DFT results

- monolayer MoS2 on a polar monolayer of α-In2Se3, √7×√7 on 2×2 cells, rotated by 19°, the polar layer strained to fit, the polar layer's dipole away from MoS2, which lies on its sixfold side: rev-vdW-DF2 with spin-orbit coupling (remark: not checked against measurements) valence band maximum of MoS₂ relative to the vacuum level below the polar layer -5.090 eV, CBO (MoS₂ CBM minus polar-layer CBM) 1.335 eV, E_CBM(MoS₂) − E_vac(below the polar layer) -3.415 eV